Simulation summary

With HSE, we obtain for RuFe3Si4 (R3) (remark: doubtful: the step to a band edge, which was taken from another method's bands, may not hold here) a calculated electronic band gap of 1.22 eV.
With GFN1-xTB (tight binding), we obtain for Mo4S7Se (Cm, monoclinic) (+1.6% biaxial strain in the (100) plane) (remark: doubtful: it relaxed to a cell whose proportions differ from the given one's by over 8%) a calculated electronic band gap of 0.69 eV.
With HSE06@PBE, we obtain for CdHgZn2S4 (P3m1, trigonal) (P3m1 order with 30% unlike pairs) a calculated electronic band gap of 1.59 eV.
With r²SCAN, we obtain for In4Ga2P3As3 (Cm) (+3.6% shear strain between [001] and [010]) a calculated electronic band gap of 0.58 eV.
With rSCAN, we obtain for LiBaBi (P-6m2, hexagonal) a calculated electronic band gap of 0.70 eV.
With vdW-DF-C09, we obtain for Nb2S3Se (P3m1) a calculated electronic band gap of 0.00 eV.
Calculations on InS (P63/mmc, hexagonal) with PBE+D3(BJ) yield a calculated electronic band gap of 0.81 eV. Measurements on InS (β, orthorhombic, Pnnm) find a band gap of 2.07 eV (indirect).
Calculations on tetragonal perovskite PbVO3 (+1.6% biaxial strain in the (110) plane) with r²SCAN yield a calculated electronic band gap of 0.43 eV.
Calculations on InGaAl2P4 (P-4m2, tetragonal) with GW (G₀W₀@PBE) yield a calculated electronic band gap of 2.24 eV.
Calculations on BiInO2Te (I4mm, tetragonal) (on the lattice of BiInO2Se) with r²SCAN yield a calculated electronic band gap of 0.00 eV.
Calculations on Mo2Rh3 (P-3m1) (at 20 GPa) with LDA yield a calculated electronic band gap of 0.00 eV.
Calculations on Al4Se3S (P3m1, trigonal) (on the lattice of Ga4Se3S) with PBEsol+D3 yield a calculated electronic band gap of 0.76 eV.
Calculations on ScAlN2 (P-4m2, tetragonal) with r²SCAN yield a calculated electronic band gap of 2.59 eV.
With r²SCAN, we obtain for MgCoAu (Amm2, orthorhombic) (at 5 GPa) a calculated electronic band gap of 0.00 eV.
Calculations on a sheet of WMoS4 with r²SCAN yield a calculated electronic band gap of 1.75 eV.
With GGA-PBEsol, we obtain for Li2ClBr (P3m1, trigonal) (+1% biaxial strain in the (0001) plane) a calculated electronic band gap of 5.06 eV.